InGaZnO4 (amorphous), O atom (neighbours Ga at 1.88 Å (which has 4 O), Zn at 1.95 Å (4 O), Ga at 1.98 Å (4 O), Zn at 2.26 Å (5 O)), defect-free, melt-quenched sample 5, broadened by 1 eV, energy scale aligned to the experimental peak of ZnO by LAK with a full core hole on r2SCAN geometries (remark: not checked against measurements; a learned potential made the glass) → peak cross-section of the O K-edge absorption (1st of 2 peaks) 1.24 Mb, peak cross-section of the O K-edge absorption (2nd of 2 peaks) 1.24 Mb